{"formula": "interstitial H in amorphous Ga-Zn oxide (Ga:Zn = 1:2)", "case": "156-atom sample no. 3", "xc": "DD-PBE0 + transition-state theory with r²SCAN prefactors", "remark": "a learned potential made the glass; the activation energy is too high, to judge by measurements", "log10 of the defect diffusivity in cm²/s, charge +1, 100 °C": -19.2, "log10 of the defect diffusivity in cm²/s, charge +1, 200 °C": -15.4}